Computed values

According to HSE06 on r²SCAN geometries, an O atom (bonded to 1 In and 2 Ga; 2.53 Å from the defect) at an O vacancy holding one H (charge -1; as H on metal; the missing O was bonded to 1 In and 2 Ga; nearest metals Ga at 1.7 Å, Ga at 1.9 Å, In at 2.2 Å, In at 3.2 Å and Ga at 3.5 Å) in amorphous In-Ga-O with In:Ga = 1:2 (remark: such values missed their lab check; a learned potential made the glass; the structure isn't a minimum in HSE06; metals trap two of the electrons, and in HSE06 such forms are almost never as stable as charge +1) has a ¹⁷O NMR quadrupolar coupling parameter C_Q of 6.41 MHz.
At the DD-r²SCAN level, the Y–C complex (Y_{Hf}–C_{O}) in hafnium zirconate in Pc, no. 7 (atomically ordered alloy, global-minimum geometry for each charge state q) (remark: the pair may not be bound; the supercell may bias an open shell's anisotropy; not checked against measurements) shows a dE_f/dε_∥ ((001) biaxial strain, tension positive, charge state -2, EF = E_VBM) of -251 meV/% and a slope of defect formation energy vs. tensile strain, uniaxial stress along [100], charge -2, Fermi level at the valence band edge of -35 meV/%.